Calculations on CaLaCu2Ge4 (Amm2) with r2SCAN meta-GGA yield a small-sphere absorption in water over the 400–700 nm range of 16 μm²/μm³ and a small-sphere absorption in water over the 700–1350 nm range of 5.6 μm²/μm³.